{"formula": "FrK2Ag3Bi2", "sg": "R-3m", "xc": "HSE", "theoretical Eg (direct) [eV]": 1.46, "theoretical electronic band gap Eg with SOC included [eV]": 1.04, "theoretical minimum direct band gap with spin-orbit coupling [eV]": 1.04}